crystal, symmetry, system, theory, result
MnIr4CuAl2, P4/mmm, on the lattice of MnIr4CuGa2, DFT (PBEsol), density of states within about 0.4 eV of the Fermi level 0.619 states/eV per atom; largest spin moment on one atom 3.025 μB
CdHfO3 (cadmium hafnate), R3c, R3 order with 100% unlike pairs, hybrid DFT (HSE06), energy relative to the R-3 order 0.395 meV/atom
Sr2Pt3LiSn4, P-4m2, -, PET-OMat-S (machine-learned potential), formation energy -0.7 eV/atom
CsNbS2, P-6m2, -, DFT (r2SCAN), bulk modulus 73 GPa